First-principles data

With transition-state theory on optB88-vdW//r2SCAN+rVV10, we obtain for the reaction O-H* + HfCpCl3 → O-Hf(C5H5)Cl2* + HCl (HfCpCl3 = trichloro(cyclopentadienyl)hafnium) at a full inhibitor layer of (dimethylamino)trimethylsilane (bound by SiMe3(NMe2) + H* → SiC3H9* + C2H7N; 2.8 per nm²) on OH-terminated amorphous SiO₂ (4.1 OH nm⁻²) (1.45 nm² supercell, gas pressure 10 Pa) (remark: not checked against measurements; one patch of a glass that a learned potential made; the slab has a lower form; with estimated vibrations) a log10 of the net rate per site in s⁻¹, ignoring competing reactions (150 °C) of -18.7, a log10 of the net rate per site in s⁻¹, ignoring competing reactions (250 °C) of -15.6 and a log10 of the net rate per site in s⁻¹, ignoring competing reactions (350 °C) of -13.5.